Computed values

GGA-PBEsol run on MoCrSi2 (molybdenum chromium silicide) in P21, biaxially strained by -1.6% in the (001) plane finished: unit cell dimension a = 4.627 Å, unit-cell parameter b = 4.646 Å, lattice parameter c = 4.763 Å, ρ = 6.621 g/cm³, mean NN distance = 2.350 Å, shortest Si–neighbor distance in the first coordination shell = 2.303 Å
GGA-PBEsol run on S2Se2SnZr, ultrathin sheet finished: workfunction = 6.14 eV
r2SCAN+D3(BJ)-ATM+SOC run on ordered Hf0.5Zr0.5Mo2 in F-43m, at p = 5 GPa finished: volume per atom = 17.5 Å3/atom
GGA-PBEsol run on Co2InCu in Cm finished: total magnetic moment per atom = 0.65 μB/atom
PBE+D3 run on Mg3ZnO4 in Pm-3m (remark: doubtful: it includes the strain energy of another functional's geometry) finished: energy relative to the P3m1 phase = -69.14 meV atom⁻¹
vdW-DF-cx run on CaSc2ZrO6 (calcium scandium zirconium oxide) in R32 finished: me* = 0.72 m₀
GGA-PBEsol run on Rb4HCl3 in P4/mmm, -1.5% biaxial strain in the (100) plane, other dimensions held (remark: without LO-TO splitting) finished: highest optical phonon frequency at Γ = 571 cm^-1
SCAN run on Al3AsPSb in P3m1 (remark: doubtful: it includes the strain energy of another functional's geometry) finished: formation enthalpy = -0.46 eV/atom